r2SCAN predicts that Mo6GaGe [Pm-3, no. 200] has a plasma energy ħω_p of 5.14 eV, an rms band velocity at the Fermi level of 5.46 ×10⁵ m/s and a figure of merit ρ0λ of 10.6 ×10⁻¹⁶ Ω m².

r2SCAN gives Y2NiSe [Cmcm, no. 63] a plasma energy ħω_p of 2.78 eV, an rms band velocity at the Fermi level of 2.93 ×10⁵ m/s, a figure of merit ρ0λ of 20.0 ×10⁻¹⁶ Ω m², an ωp,min of 1.77 eV, a plasma frequency along the direction where it is highest of 3.26 eV and a best-axis ρλ of 14.2 ×10⁻¹⁶ Ω m².

r2SCAN gives Mg3Ag5Sn [P6_3/mcm, no. 193] a plasma energy ħω_p of 5.77 eV, an rms band velocity at the Fermi level of 9.58 ×10⁵ m/s, a figure of merit ρ0λ of 15.8 ×10⁻¹⁶ Ω m², an ωp,min of 5.24 eV, a plasma frequency along the direction where it is highest of 6.70 eV and a best-axis ρλ of 12.1 ×10⁻¹⁶ Ω m².

r2SCAN predicts that Pt3Cu [R-3m, no. 166] has a plasma energy ħω_p of 7.28 eV, an rms band velocity at the Fermi level of 5.22 ×10⁵ m/s, a figure of merit ρ0λ of 5.72 ×10⁻¹⁶ Ω m², an ωp,min of 4.99 eV, a plasma frequency along the direction where it is highest of 8.19 eV and a best-axis ρλ of 4.55 ×10⁻¹⁶ Ω m².